Cu4Rh2TiAl5 [I4/mmm] / PBEsol (remark: doubtful: the cell and its end members may not have kept one structure) / ΔH_mix relative to Cu2RhAl3 (P4/mmm) and Cu2RhTi3 (P4/mmm): -56.75 meV atom⁻¹